{"formula": "substitutional N on an O site near the amorphous SiO2/amorphous InGaZnO4 interface", "case": "1.3 angstroms inside the SiO2 (amorphous) from interface 1", "xc": "r2SCAN", "remark": "one site in one model; one charge is only metastable; the same calculation in HSE06 missed its lab check", "thermodynamic transition level ε(+1/0) relative to the valence band maximum of amorphous InGaZnO4 [eV]": -0.08}